## Ta2Ru3Co3 (P-4m2), Fe atom occupying a Co lattice site (next to 4 Co, 4 Ru and 4 Ta), 1 in every 12 substituted
r2SCAN results
density of electronic states g(E) within roughly 0.4 eV on either side of the Fermi level: 0.836 states/eV per atom
spin polarization near the Fermi level: -39.26 %
net spin magnetic moment per cell: 19.42 Bohr magnetons
maximum atom-resolved spin moment: 2.701 Bohr magnetons

## Ti4GeSi (P4/mcc)
PBEsol results
calculated bandgap: 0.00 eV